Simulation summary

Task: estimate the DFT (r2SCAN) result for orthorhombic Ru₂Rh₂Al₃Sn₂ (Cmmm).
Answer: formation energy -0.7 eV per atom

Task: estimate the DFT (r2SCAN) result for PaAu2Pb (Fm-3m).
Answer: formation energy -0.3 eV per atom

Q: What does DFT (r2SCAN) give for Zr6Au2O (Fm-3m)?
A: The formation energy is -0.8 eV per atom.

Task: estimate the DFT (r2SCAN) result for betaII-trilithium vanadate.
Answer: formation energy -2.6 eV per atom